First-principles data

HSE06 gives CaO12P4Sn (space group C2/c) a theoretical Eg^dir of 5.49 eV, a bandgap calculated with spin–orbit coupling (SOC) of 5.31 eV and a theoretical smallest same-k valence-to-conduction gap with SOC of 5.31 eV. r²SCAN gives Ag2Au3In2 (space group C2/m) a real permittivity ε′ at 633 nm of -20 and an imaginary part of the dielectric constant at a wavelength of 633 nm of 14. r²SCAN gives AgAl3Ni2 (space group P4/mmm) a DOS at the Fermi level of 0.30 per eV per atom. r²SCAN+rVV10 predicts that AsAt3Ba6Te2 (space group C2/m) has a V/N of 43.3 A^3/atom. r²SCAN predicts that Au6Ca5La (space group Cmmm) has a shear modulus of 23.6 GPa, a Young's modulus E of 62.3 GPa, a Poisson ratio (ν) of 0.32, a mass density of 8.75 g/cc, a bulk modulus of 58.4 GPa and a universal anisotropic index of 0.04. r²SCAN predicts that Hf3Ti3GaSb2 (space group P-62m) has a Fermi-level DOS projected onto Hf 5d orbitals (per eV per Hf atom) of 0.37, a Fermi-level DOS projected onto Ti 3d orbitals (per eV per Ti atom) of 0.38, a Fermi-level DOS projected onto Ga 4s orbitals (per eV per Ga atom) of 0.003, a Fermi-level DOS projected onto Ga 4p orbitals (per eV per Ga atom) of 0.036, a Fermi-level DOS projected onto Sb 5s orbitals (per eV per Sb atom) of 0.002 and a Fermi-level DOS projected onto Sb 5p orbitals (per eV per Sb atom) of 0.034. HSE06 gives Au2La2Sn (space group Immm) a theoretical VBM–CBM gap of 0.00 eV. r²SCAN+rVV10 predicts that P2Sr3 (space group I-42d) has a mn* parallel to the (001) plane of 0.42 m_0 and an electron effective mass me* along the c direction of 0.25 m_0. r²SCAN predicts that O12Pu3Rb4Y (space group I4/mmm) has a magnetic moment of 0.25 μB/atom. r²SCAN predicts that Ba6Ga5N (space group R-3c) has a shear modulus of 17.4 GPa, a Young's modulus E of 43.6 GPa, a Poisson ratio (ν) of 0.26, a mass density of 5.21 g/cc, a bulk modulus of 29.9 GPa and a universal anisotropic index of 0.20. As measured, Ba6Ga5N (R-3c) has a density of 5.21 g/cm³ (trigonal, calculated from X-ray cell). r²SCAN predicts that S3Se2Y6Zn (space group C2/m) has a mean Bader effective charge QB of Y of 1.71 e, a mean Bader effective charge QB of Zn of -2.13 e, a mean Bader effective charge QB of Se of -1.58 e and a mean Bader effective charge QB of S of -1.66 e. HSE06 predicts that Ag2CuPTe4 (space group I-4) has a theoretical VBM–CBM gap of 0.48 eV. r²SCAN gives B2Ca3Ir7 (space group R-3m) a ħω_p (intraband, unscreened) of 2.56 eV, a smallest eigenvalue of the unscreened plasma frequency tensor of 2.48 eV, a lowest bulk plasmon energy of 15.12 eV, a plasmonic quality factor −ε1/ε2 at 633 nm of 0.59, an absorptance averaged over the solar spectrum in the opaque limit of 32 % and a luminous transmittance of a 10 nm thick film of 20 %. r²SCAN+rVV10 predicts that Cu2AuF8 (space group P-1) has a single-crystal elastic constant C11 of 81.6 GPa, a single-crystal elastic constant C12 of 28.0 GPa, a single-crystal elastic constant C13 of 34.1 GPa, a single-crystal elastic constant C22 of 72.4 GPa, a single-crystal elastic constant C23 of 32.3 GPa and a single-crystal elastic constant C33 of 60.5 GPa. r²SCAN predicts that FeTiV2 (space group Immm) has an unscreened plasma frequency of 5.09 eV, an rms band velocity at the Fermi level of 4.88 ×10⁵ m/s, a λ × ρ0 of 9.54 ×10⁻¹⁶ Ω m², a lowest plasma frequency ωp of 4.13 eV, a maximum plasma energy ħω_p of 5.55 eV and a ρλ product along the best axis of 8.00 ×10⁻¹⁶ Ω m². r²SCAN gives tetragonal KN3 (space group I4/mcm) a principal EFG component Vzz at the K site of 0.40 ×10²¹ V/m², a K-site field-gradient asymmetry parameter of 0.00, a magnitude of the K quadrupole coupling constant of 0.585 MHz and a max. NQR freq. (K) of 0.292 MHz. r²SCAN predicts that Ni2RhTe2 (space group P21/m) has a dNN(Ni–Ni) of 2.54 Å, a shortest Ni–Te distance of 2.57 Å and a shortest Rh–Te distance of 2.59 Å. r²SCAN predicts that Ca3PdPt6B2 (space group R-3m) has an interband imaginary permittivity ε″ at 3 eV of 10 and an interband imaginary permittivity ε″ at 5 eV of 5.5. r²SCAN gives LaP2PdRh (space group P4/nmm) a ħω_p (intraband, unscreened) of 4.26 eV, a smallest eigenvalue of the unscreened plasma frequency tensor of 2.76 eV, a lowest bulk plasmon energy of 16.49 eV, a plasmonic quality factor −ε1/ε2 at 633 nm of 0.06, an absorptance averaged over the solar spectrum in the opaque limit of 49 % and a luminous transmittance of a 10 nm thick film of 42 %. r²SCAN predicts that NiPd6Sb (space group C2/m) has an unscreened plasma frequency of 4.08 eV, an rms band velocity at the Fermi level of 4.88 ×10⁵ m/s, a λ × ρ0 of 16.1 ×10⁻¹⁶ Ω m², a lowest plasma frequency ωp of 3.67 eV, a maximum plasma energy ħω_p of 4.72 eV and a ρλ product along the best axis of 12.5 ×10⁻¹⁶ Ω m². r²SCAN predicts that GeInNi2 (space group P2_1/m) has a theoretical VBM–CBM gap of 0.00 eV. HSE06 gives O8PbRb2Se2 (space group R-3m) a theoretical VBM–CBM gap of 5.27 eV. r²SCAN gives CoFe5V6 (space group Immm) a shear modulus of 88.4 GPa, a Young's modulus E of 216 GPa, a Poisson ratio (ν) of 0.22, a mass density of 7.16 g/cc, a bulk modulus of 129 GPa and a universal anisotropic index of 0.17. r²SCAN predicts that NaO6RuY2 (space group P2_1/c) has a V/N of 12.1 A^3/atom.